Calculated properties

a vacant oxygen site near the boundary between amorphous Al2O3 and the (-201) face of β-phase Ga2O3 (0.7 Å into the amorphous Al2O3 from interface 2, at a site bonded to 2 Al + 2 Ga) was studied in HSE (remark: one site in one model; a metastable level; this method missed its lab check), where its vertical level above valence band of β-Ga2O3 (charge +1 to 0) equals 4.75 eV, its relaxation energy after the vertical transition (charge +1 to 0) equals 1.06 eV, its vertical level above valence band of β-Ga2O3 (charge 0 to +1) equals 2.28 eV, its relaxation energy after the vertical transition (charge 0 to +1) equals 1.41 eV and its mass-weighted displacement ΔQ between the charge states (+1/0) equals 3.0 amu^½ Å.